Calculated properties

With r²SCAN, we obtain for InGa3Sb4 [Amm2, orthorhombic] a formation energy of -0.22 eV/atom. Calculations on VSnTe4 [P3m1] with MACE-MPA-0 (machine-learned potential) (remark: doubtful: it includes the strain energy of another functional's geometry) yield a formation energy of -0.15 eV/atom. Calculations on Ga4Se3S [P3m1, trigonal] with TPSS (remark: doubtful: it includes the strain energy of another functional's geometry) yield a formation energy of -0.60 eV/atom. With PET-OMat-S (machine-learned potential), we obtain for Mo3ReS6Se2 [P3m1] (remark: doubtful: it includes the strain energy of another functional's geometry) a formation energy of -0.67 eV/atom. Calculations on Re2Mo2S7Se [P3m1, trigonal] with PBE+D3(BJ) yield a formation energy of -0.66 eV/atom. With MACE-MPA-0 (machine-learned potential), we obtain for Hf2ZrTaO8 [Pmm2, orthorhombic] a formation energy of -3.39 eV/atom. Calculations on CaSnZr2O6 [P4/mmm, tetragonal] with GGA-PBE yield a formation energy of -2.71 eV/atom. Calculations on MoWTe4 [P-6m2, hexagonal] with rSCAN (remark: doubtful: it includes the strain energy of another functional's geometry) yield a formation energy of -0.20 eV/atom. Calculations on a nanosheet of WSeTe with LAK yield a formation energy of -0.19 eV/atom. With PET-OMat-S (machine-learned potential), we obtain for Mo4AlC3 [P63/mmc, hexagonal] a formation energy of -0.08 eV/atom. Calculations on Zr3Mg [Pm-3n] with DFT-LDA yield a formation energy of 0.08 eV/atom. Calculations on TaW2Mo [F-43m, cubic] with RPBE (remark: doubtful: it includes the strain energy of another functional's geometry) yield a formation energy of -0.08 eV/atom. With rSCAN, we obtain for D019 Ti3Sn (remark: doubtful: it includes the strain energy of another functional's geometry) a formation energy of -0.31 eV/atom. With GGA-PBEsol, we obtain for TiRuPtAl [P4mm, tetragonal] a formation energy of -0.88 eV/atom. Calculations on Ti4NbC2N3 [R3m] with r²SCAN yield a formation energy of -1.50 eV/atom. With revPBE+D3(BJ), we obtain for GaB6As5Sb2 [R3m, rhombohedral] a formation energy of 0.18 eV/atom. Calculations on NiCu7In4 [P-3m1, trigonal] with r²SCAN yield a formation energy of 0.02 eV/atom. With GGA-PBEsol, we obtain for HfTaC2 [P4/mmm, tetragonal] a formation energy of -0.85 eV/atom. Calculations on InGa2BSb4 [P3m1, trigonal] with PET-OMat-S (machine-learned potential) yield a formation energy of 0.17 eV/atom. With MACE-MPA-0 (machine-learned potential), we obtain for Pt3Pd5Ge8 [Pm] a formation energy of -0.47 eV/atom. Calculations on L12 PtFe3 [Pm-3m] with PET-OMat-S (machine-learned potential) yield a formation energy of -0.08 eV/atom. With DFT-LDA, we obtain for Cd2Bi2O7 [Fd-3m, cubic] (remark: doubtful: it includes the strain energy of another functional's geometry) a formation energy of -1.17 eV/atom. With GGA-PBE, we obtain for Ge2BiSbTe5 [P1, triclinic] (P1 order with 56% unlike pairs) (remark: doubtful: it includes the strain energy of another functional's geometry) a formation energy of -0.08 eV/atom. With MACE-MPA-0 (machine-learned potential), we obtain for SrCuOS [Pm] a formation energy of -1.39 eV/atom.